First-principles data

r2SCAN meta-GGA predicts that MnP-type PdSi (Pnma) has a resistivity–mean free path product along the worst axis of 17.4 ×10⁻¹⁶ Ω m².

r2SCAN meta-GGA gives BaMgPdGa2 (Imm2) a resistivity–mean free path product along the worst axis of 21.0 ×10⁻¹⁶ Ω m².

r2SCAN meta-GGA predicts that Ti<sub>6</sub>Co<sub>2</sub>Ir (Immm) has a resistivity–mean free path product along the worst axis of 27.4 ×10⁻¹⁶ Ω m².

r2SCAN meta-GGA predicts that Pd<sub>6</sub>InSn (P4/mmm) has a resistivity–mean free path product along the worst axis of 13.6 ×10⁻¹⁶ Ω m².

r2SCAN meta-GGA predicts that MnRh<sub>2</sub>Cu (P4/mmm) has a resistivity–mean free path product along the worst axis of 8.40 ×10⁻¹⁶ Ω m² and a degree of spin polarization of the current of 21 %.

r2SCAN meta-GGA predicts that Sc<sub>3</sub>Zn<sub>2</sub>In<sub>3</sub> (P-62m) has a resistivity–mean free path product along the worst axis of 20.5 ×10⁻¹⁶ Ω m².

r2SCAN meta-GGA gives ZrFeRhSi2 (I-4m2) a resistivity–mean free path product along the worst axis of 20.2 ×10⁻¹⁶ Ω m².

r2SCAN meta-GGA predicts that Zr4NbPd3 (P4/mmm) has a resistivity–mean free path product along the worst axis of 18.4 ×10⁻¹⁶ Ω m².

r2SCAN meta-GGA gives Tb<sub>3</sub>Ni<sub>7</sub>B<sub>2</sub> (P6<sub>3</sub>/mmc) a resistivity–mean free path product along the worst axis of 21.8 ×10⁻¹⁶ Ω m².

r2SCAN meta-GGA gives Ca<sub>2</sub>AuZn (Amm2) a resistivity–mean free path product along the worst axis of 22.9 ×10⁻¹⁶ Ω m².

r2SCAN meta-GGA predicts that Ca<sub>3</sub>Ga<sub>8</sub>Al<sub>3</sub> (Immm) has a resistivity–mean free path product along the worst axis of 23.9 ×10⁻¹⁶ Ω m².

r2SCAN meta-GGA gives orthorhombic ErPd2Si (Pnma) a resistivity–mean free path product along the worst axis of 47.1 ×10⁻¹⁶ Ω m².